Computed values

α-cristobalite SiO2(101) at a hydroxyl coverage of 4.9 nm⁻² (one OH per silanol Si), reaction O-H* + SiMe3(NHSiMe3) + H2O → O-SiMe3* + SiMe3(NH2) + H2O (first ligand exchange), 1.63 nm² surface cell; r2SCAN+rVV10; vacuum-referenced highest occupied level of the unreacted slab: -8.31 eV; position of the initial slab's lowest empty electronic state relative to E_vac: -1.60 eV; vacuum-aligned highest occupied eigenvalue of the slab in the final state without any gas-phase product: -7.30 eV; vacuum-referenced LUMO level of the slab after the step and desorption of any gaseous product: -1.37 eV